With DFT-HSE06, we obtain for a neutral Nb antisite on the W site (Nb_{W}) (next to 4 Mo, 2 Nb and 2 W) in Mo2W3Nb3 (Immm, no. 71) (32-atom simulation cell) an electronic DOS in a window of about ±0.4 eV centered on the Fermi energy of 0.471 states/eV per atom. Calculations on Cu2LiKCl4(001) (I222, no. 23) (slab thickness = 16.0 Å) with HISS yield an ionization energy of 6.81 eV. With PET-OMat-S (machine-learned potential), we obtain for a vanadium atom occupying a Sn lattice site in Sn2Ir (Fm-3m, no. 225) (substitution level 1/16) a substitution energy E_sub of 0.33 eV. Calculations on the (010) surface of Y6As5Bi (C2/m) (18.6 Å film) with DFT-r2SCAN yield an average nearest-neighbour interatomic distance of 2.871 Å, a z_max − z_min of the slab's atomic positions of 16.81 Å and a separation of the closest pair of atoms of 2.797 Å. With BLYP, we obtain for the (001) surface of PuSb (Fm-3m) (12.3 Å film) an electronic DOS in a window of about ±0.2 eV centered on the Fermi energy of 3.439 states/eV per atom, a spin polarization P close to the Fermi level of 97.47 % and a maximum site-projected spin moment of 5.082 Bohr magnetons. With r2SCAN+D3(BJ), we obtain for a neutral N vacancy defect (Vac_{N}) in Al2Y6N (Fm-3m, no. 225) (vs. pure elements, 36 atoms/cell) a defect formation energy of 4.48 eV. Calculations on Ti substituting for Zr in Zr2AuGe2 (P4/mbm) (1 in 12) with DFT-r2SCAN yield an electronic DOS in a window of about ±0.4 eV centered on the Fermi energy of 0.414 states/eV per atom. Calculations on Ti8C2N3(110) (C2/m, no. 12) (slab thickness = 15.3 Å) with DFT-PBEsol yield an E_vac − E_F of 3.39 eV. With TASK, we obtain for a Ba atom occupying a La lattice site (Ba_{La}) in LaNaC2O6 (Pmc21, no. 26) (substitution level 1/4) a net spin magnetic moment per cell of 1 Bohr magnetons and a maximum site-projected spin moment of 0.143 Bohr magnetons. Calculations on CuCo7 (R-3m, no. 166) with optB88-vdW yield an electronic DOS in a window of about ±0.4 eV centered on the Fermi energy of 1.116 states/eV per atom, a spin polarization P close to the Fermi level of -63.16 % and a maximum site-projected spin moment of 1.628 Bohr magnetons. Calculations on an ultrathin sheet of ordered Cd0.5Hg0.5Te (P21/c, no. 14) (3 monolayers) with rVV10 yield an electron band mass of 0.14 m_0. With N12, we obtain for ZnCaP (C2/m, no. 12) a bulk modulus K of 65 GPa. With rev-vdW-DF2, we obtain for a neutral La antisite on the Pt site (La_{Pt}) (site 4 of 4) in Pt8La3Ca (R3m, no. 160) (vs. pure elements, 48 atoms/cell) (remark: doubtful: it includes the strain energy of another functional's geometry) a defect formation energy of 3.00 eV. Calculations on a Si atom occupying a Sb lattice site (Si_{Sb}) (site 1 of 3) in AlGa3In2Sb6 (P-4m2, no. 115) (substitution level 1/12) with DFT-HSE06 yield a calculated largest E_g near the Fermi energy of 0.630 eV and a calculated occupied-unoccupied gap of 0.000 eV. With DFT-PBEsol, we obtain for CuHf2Si4(001) (Cmcm, no. 63) (slab thickness = 3.6 Å) a surface energy of 1.93 J/m^2. With r2SCAN+rVV10, we obtain for a neutral Co vacancy defect (Vac_{Co}) in a sheet of cobalt(III) chloride (32-atom simulation cell) (remark: doubtful: the cell isn't fully relaxed) an electron affinity χ of 7.24 eV.